First-principles data

| crystal | case | functional | Ge-F distance at the transition state (a bond that the reaction forms) [Å] | scissile Ge–F bond length in the transition structure [Å] | TS bond distance of the Ge–Ge bond cleaved in the reaction [Å] |
|---|---|---|---|---|---|
| Ge(111) with a monolayer of H (one on each outermost Ge atom) | etch step (*Ge)GeF3 → *GeF + GeF2(g) (GeF2 leaving), 1.25 nm² surface cell | r²SCAN+rVV10 | 2.22 | 1.90 | 2.72 |